Simulation summary

ωB97M-V/C-PCM//B3LYP-D4 gives aqueous Y-O scission with HCl as the etching species (YF2(H2O)-OY(OH)2(H2O) cluster for Y2O3) (route starting with metal binding of the new group, in 1 M pre-associated etchant with 3 extra explicit solvent waters) (remark: this method missed its lab check; the change with temperature is unreliable; rough, as its top isn't a saddle; the metal has fewer neighbors than in many solids, so may react far more easily than its film; the metal may hold too few waters; ωB97M-V's barriers on metals are below measured ones; forms with a further bridge, which can be much lower, were left out) a log10 of the Eyring rate constant per bond (s⁻¹) at 80 °C and 1 M preassociated etchant of 2.0.

r2SCAN-D4//ωB97X-D3(BJ) predicts that gaseous c-C4H3F5 (name: 1,1,2,2,3-pentafluorocyclobutane) has an adiabatic ionisation potential (AIP) of 10.00 eV.

r2SCAN on HSE06 geometries gives a complex of an aluminum vacancy and hydrogen at an interstitial site in wurtzite AlN (charge -1, spin 1/2, about Cs symmetry, nucleus: N with 4 Al at 1.89 to 1.90 Å, 2.88 Å from the atom with the most spin) a local spin population from Voronoi analysis of 0.039 electrons.

rev-vdW-DF2 predicts that CH3CH(CH3)OH* → CH3CH(CH3)O* + H* on Rh(111) has a TS O···H distance (bond cleavage) of 1.54 Å, a rigid-slab imaginary frequency at the first-order saddle point, given as a positive number of 729 cm⁻¹, a Bader charge on the adsorbate in the transition state (net) of -0.23 e and an E_ZPE(TS) − E_ZPE(IS) of -0.25 eV.

r2SCAN-D4//ωB97X-D3(BJ) gives the protolytic cleavage of a ligand from WF6 by (CH3)3CNH2 yielding W((CH3)3CNH)F5 and HF in the gas phase (remark: the same calculation in ωB97M-V missed its lab check on activation energies) a Δ‡H at 298 K (singlet PES, referenced to separated reactants) of 83.3 kJ mol⁻¹.

transition-state theory on r2SCAN+rVV10 gives the reaction Ru(EtCp)(dmpd) → Ru(dmpd)* + EtCp* (Ru(EtCp)(dmpd) = (2,4-dimethylpentadienyl)(ethylcyclopentadienyl)ruthenium) at a full inhibitor layer of ethanol (bound by EtOH → C2H5O* + ½ H2; 6.7 per nm²), less one molecule per cell, on clean TiN (100) facet (A = 1.78 nm², P = 10 Pa) (remark: not checked against measurements; a surface atom is drawn up, over an unknown barrier; from a constrained structure, not a true saddle; its electronic state is in doubt; the final products' energy is unknown; with estimated vibrations) a common logarithm of the net per-site reaction rate in s⁻¹ at 150 °C, competition from other reactions ignored of -42.4, a common logarithm of the net per-site reaction rate in s⁻¹ at 250 °C, competition from other reactions ignored of -34.6 and a common logarithm of the net per-site reaction rate in s⁻¹ at 350 °C, competition from other reactions ignored of -29.2.

B2GP-PLYP-D3(BJ)//ωB97X-D3(BJ) predicts that the gas-phase dissociative ionization e⁻ + LaH(NHMe)2 → La(NHMe)2⁺ (rearranged) + H + 2 e⁻ (remark: not checked against measurements) has a thermochemical threshold at 0 K of 7.46 eV.

RPBE ΔSCF on r2SCAN+rVV10 geometries predicts that a surface Ru atom (bonded to H, 6 Al and 4 Ru; level with the adsorbate-free surface's top heavy atom; one of 2 alike) beside reacted SiH3Cl (split into SiH (on Ru), 2 × H (on Ru) and Cl (on Al and Ru)) on clean (110)-oriented RuAl surface (adsorption density 1.00 nm⁻²) (remark: its lab check passed, but had no case like this; other products may be lower) has a binding energy offset of the ruthenium 3d5/2 photoemission peak from the substrate's own peak of -0.06 eV.

HSE06 on r2SCAN geometries predicts that an In atom (neighbours O at 2.12, 2.18, 2.22, 2.36 and 2.41 Å; H at 2.16 Å; nearest metal Ga at 2.93 Å; 2.11 Å from the defect) at an O vacancy holding one H (charge 0; as H on metal; the missing O was bonded to 1 In, 1 Ga and 2 Zn; nearest metals Zn at 1.7 Å, In at 2.1 Å, Ga at 2.3 Å, Zn at 2.4 Å and In at 3.4 Å) in amorphous InGaZnO4 quenched at 270 K/ps (remark: a learned potential made the glass; it may ionize in a larger cell; this form is never the stable one in HSE06) has a s-like net spin within the atom's PAW radius of 0.072 electrons, an atomic p spin population (PAW sphere) of 0.049 electrons and a d-projected spin population within the atomic PAW sphere of 0.008 electrons.

PBE0-D3(BJ)//ωB97X-D3(BJ) predicts that the gas-phase oxidative addition RhCl(PF3) + CH3CH2I → Rh(C2H5)ClI(PF3) (remark: the same calculation in ωB97M-V missed its lab check on activation energies; backside and radical paths weren't searched) has a Δ‡H at 298 K (singlet PES, referenced to separated reactants) of -51.7 kJ mol⁻¹.

DFT (PBEsol) predicts that the band of the O-H stretch of hydrogen-bonded OH bonded to Si (one mode per cell) at the reacting site after the step O-H* + RuCp2 → O-Ru(C5H5)* + CpH on α-cristobalite SiO2(101) with 4.9 single silanols per nm² (1.6 nm² cell) (remark: the product may have lower forms) has a ⟨d⟩ of the stretching bonds of 0.996 Å.

HSE06 on r2SCAN geometries gives an O atom (bonded to 4 Zn; 2.96 Å from the defect) at an O vacancy holding one H (charge +1; as H on metal; the missing O was bonded to 2 In and 1 Zn; nearest metals Zn at 1.9 Å, In at 1.9 Å, In at 2.1 Å, Zn at 3.4 Å and Zn at 3.5 Å) in non-crystalline In-Zn oxide of metal composition In:Zn = 1:1 (remark: such values missed their lab check; a learned potential made the glass) a C_Q(¹⁷O) of -1.73 MHz.

HSE06-D3(BJ)//r2SCAN+rVV10 predicts that the reaction Al* + pyridine(g) → Al(py)* (py = pyridine) at a top Al atom (originally bonded to 2 O and 2 F) on a-Al2O3 with 7.2 F/nm² (1.11 nm^2 surface supercell) (remark: not checked against measurements; one patch of a glass that a learned potential made; the surface is metastable, as it has a lower form) has a ΔE_rxn for the ligand-uptake step of -1.95 eV.

PBE0-D3(BJ)//ωB97X-D3(BJ) predicts that gaseous FeCp(CO)2 (name: dicarbonyl(cyclopentadienyl)iron) (remark: not checked against measurements) has an IE_v of 7.39 eV.

r2SCAN+rVV10 with HSE06 band edges predicts that interstitial Cl in wurtzite CdS (space group P63mc) (in the growth that favours it most, with chemical potentials relative to the elements of -1.35 eV for Cl) (remark: a lower state may be missing; not checked against measurements) has an E_f(q = +1, E_F = E_VBM) of 1.17 eV, an E_f(q = -1, E_F = E_VBM) of 3.15 eV and an E_form (E_F at midgap) of 2.04 eV.

r2SCAN meta-GGA predicts that the monoclinic P21/c phase of ZrO2 with 12.5% of its cations replaced by silicon atoms grouped on neighbouring sites (unstrained Zr28Si4O64 supercell) (remark: not checked against measurements; the monoclinic phase is strongly distorted) has a ⟨ε_∞⟩ of 4.62.

ωB97M-V/SMD//B3LYP-D4 gives the aqueous cleavage of the Si-O bond of Si(CH2SiH3)(OH)2-OSiH3 (a cluster model of a low-k film or a silane's monolayer) by OH⁻ (with 3 extra explicit water molecules and 1 M etchant, via an associative route) (remark: this method missed its lab check) a Gibbs free energy barrier at 25 °C (largest rise from the reactants or any preceding minimum) of 63.8 kJ mol⁻¹, a per-bond log10 TST rate (rate in s⁻¹) for 1 M etchant at T = 25 °C of 1.6 and a log10 k_Eyring (second order, per bond, k in L mol⁻¹ s⁻¹, dilute limit, 25 °C) of 4.7.

transition-state theory on rev-vdW-DF2//r2SCAN+rVV10 gives the reaction O-H* + O-Hf(OH)3* → (O)2Hf(OH)2* + H2O (condensation; following O-H* + HfCl4 → O-HfCl3* + HCl and then O-HfCl3* + H2O → O-HfCl2(OH)* + HCl and then O-HfCl2(OH)* + H2O → O-HfCl(OH)2* + HCl and then O-HfCl(OH)2* + H2O → O-Hf(OH)3* + HCl; the grafted Hf is bonded to two O and one OH of the surface) on hydroxylated HfO2 (monoclinic) (-111), 2.3 terminal + 2.3 bridging OH/nm^2 (periodic surface cell, 1.31 nm²) (remark: not checked against measurements; the products lie above the transition state) a log10 k (k in s⁻¹) at 100 °C of 2.8, a log10 k (k in s⁻¹) at 200 °C of 4.9, a log10 k (k in s⁻¹) at 300 °C of 6.3 and a log10 k (k in s⁻¹) at 400 °C of 7.2.

r2SCAN meta-GGA predicts that a silicon-for-oxygen substitution in α-BeO (remark: this charge state isn't settled) has a d_min(Si–Be), q = -1 of 1.96 Å, an off-center displacement of Si (charge state -1) of 0.07 Å, a d_min(Si–Be), q = -2 of 1.93 Å and an off-center displacement of Si (charge state -2) of 0.08 Å.

ωB97M-V/SMD//B3LYP-D4 gives the aqueous oxidation of the Si-Si bond of SiH2(OH)-SiH3 (a cluster model of silicon) by HO2⁻ (3 further explicit waters, etchant at 1 mol/L, multistep oxidation) (remark: this method missed its lab check) a reactant complex (RC) electronic energy relative to infinitely separated reactants of -65.1 kJ mol⁻¹, an E_el(TS1, Si-O formation) − E_el(separated reactants) of -45.8 kJ mol⁻¹, an electronic energy ΔE of the addition intermediate referenced to the free reactants of -63.6 kJ mol⁻¹, an electronic energy of the second transition state relative to the separated reactants (Si-O forms, Si-Si breaks, O-O breaks and H transfer) of -41.0 kJ/mol and an electronic energy of the post-reactive complex measured from the reactants at infinite separation of -608.7 kJ mol⁻¹.

DFT (PBEsol) predicts that O interstitial at the asymmetric 77° (9 -5 -4 -3)/(-3 8 -5 -7) grain boundary in hcp Ru (number 60 of 116 candidate sites, most stable first, ranked by a machine-learned force field, solute areal density 1.09 nm⁻²) (remark: not checked against measurements) has an impurity segregation energy from the most stable site in the ruthenium bulk (negative if the impurity is bound) of -0.69 eV.

HSE06 hybrid DFT predicts that N on O's site in amorphous In-Zn oxide (In:Zn = 2:1) (at an O site originally bonded to Zn at 1.87 Å, In at 2.04 Å, Zn at 2.05 Å, Fermi level at the conduction band minimum, against ½N2 and ½O2) (remark: a learned potential made the glass; not checked against measurements, and a related check on crystals missed; a single hole may be bound too weakly; one site in one model) has a defect formation energy, q = 0 of 4.47 eV.

LAK on r2SCAN geometries gives an In atom (neighbours O at 2.09, 2.13, 2.14, 2.15 and 2.24 Å; nearest metal Ga at 2.98 Å; 2.21 Å from the defect) at an O vacancy (charge +1; the missing O was bonded to 1 In and 2 Ga; nearest metals Ga at 1.7 Å, Ga at 2.2 Å, In at 2.2 Å, In at 3.2 Å and Ga at 3.2 Å) in non-crystalline In-Ga oxide of metal composition In:Ga = 3:1 (remark: not checked against measurements; a learned potential made the glass; the isotropic part lacks core polarization; this form is never the stable one in HSE06) a ¹¹⁵In Fermi contact hyperfine coupling of 218 MHz, a ¹¹⁵In hyperfine interaction along the principal axis of weakest coupling of 181 MHz, a ¹¹⁵In A-tensor principal value (middle by absolute value) of 185 MHz and a ¹¹⁵In A-tensor principal value (largest by absolute value) of 288 MHz.

r2SCAN+rVV10 gives one W adatom on free-standing graphene with a H-saturated four-atom hole (one C and its three neighbours removed), one H per each of 6 edge atoms (remark: this method missed its lab check; a lower state that displaces an atom of the sheet isn't counted) an E_ads at the most favorable site, referenced to the isolated atom, positive for binding of 2.38 eV, an energy at the most stable site relative to bulk W of 5.98 eV and a relative energy of the deepest site (zero: adatom on pristine sheet) of -1.79 eV.